Q: What does DFT (PBEsol) give for an isolated sheet of GeBi2Te4 (ε_biax = +1% in plane) (remark: doubtful)?
A: The ionization potential is 5.28 eV.

Q: What does DFT (PBEsol) give for an isolated sheet of HfTiS2Se2 (ε_biax = +6% in plane) (remark: doubtful)?
A: The ionization potential is 6.07 eV.

Task: estimate the HSE06@PBE result for a sheet of Pt2Se3S.
Answer: ionization potential 6.24 eV

Task: estimate the DFT (PBEsol) result for an isolated sheet of ordered In0.5Ga0.5S (remark: doubtful).
Answer: ionization potential 6.19 eV